{"formula": "Nb6PdGa", "sg": "Pm-3", "xc": "PET-OMat-S (machine-learned potential)", "G_Hill [GPa]": 49.89, "Young's modulus E in the Hill approximation [GPa]": 135.2, "single-crystal elastic constant C11 [GPa]": 263.0, "single-crystal elastic constant C12 [GPa]": 100.9, "single-crystal elastic constant C44 [GPa]": 35.65, "polycrystalline Poisson's ratio ν (Hill average)": 0.355}
{"formula": "YAgSe2", "sg": "R-3m", "xc": "rVV10", "G_Hill [GPa]": 15.93, "Young's modulus E in the Hill approximation [GPa]": 43.88, "single-crystal elastic constant C11 [GPa]": 105.6, "single-crystal elastic constant C12 [GPa]": 44.87, "single-crystal elastic constant C13 [GPa]": 44.08}
{"formula": "rhombohedral YInTeSe", "sg": "R3m, rhombohedral", "xc": "SevenNet-0 (machine-learned potential)", "G_Hill [GPa]": 15.10, "Young's modulus E in the Hill approximation [GPa]": 39.33, "single-crystal elastic constant C11 [GPa]": 54.90, "single-crystal elastic constant C12 [GPa]": 19.95, "single-crystal elastic constant C13 [GPa]": 23.53, "single-crystal elastic constant C33 [GPa]": 54.87}
{"formula": "rhombohedral cesium hexafluorobromate", "sg": "R3̄m, rhombohedral", "xc": "DFT-PBEsol", "G_Hill [GPa]": 4.81, "Young's modulus E in the Hill approximation [GPa]": 12.64, "single-crystal elastic constant C11 [GPa]": 18.85, "single-crystal elastic constant C12 [GPa]": 7.58, "single-crystal elastic constant C13 [GPa]": 7.30}